We ran LAK on Sr2SnSe2S2 (Ama2, No. 40) and found that its computed excess of the least direct gap over the band gap in LAK is 0.00 eV. When double perovskite LiLa2SbO6 is calculated with LAK, the computed excess of the least direct gap over the band gap in LAK is 0.23 eV.